Calculated properties

Calculations on the initial uptake of bis(cyclopentadienyl)dimethylhafnium after the inhibitor (dimethylamino)trimethylsilane (100 Pa; a layer with a one-molecule gap in each cell wherever it stays) on bare W(110) versus amorphous SiO2 with 4.1 OH per nm² (precursor at 10 Pa) with transition-state theory on rev-vdW-DF2//r2SCAN+rVV10 (no better than guessing on published processes) (remark: this method missed its lab check on sticking probabilities; first steps on ideal surfaces, not a film's selectivity; one patch of a glass that a learned potential made; the slab has a lower form; this approach missed its lab check on selectivity; uptake on SiO2 is rough; uptake on W(110) may be too high) yield a log10 of the ratio of the uptake rate on W(110) to that on SiO<sub>2</sub> at 150 °C of 11.5 and a log10 of the ratio of the uptake rate on W(110) to that on SiO<sub>2</sub> at 250 °C of 9.6.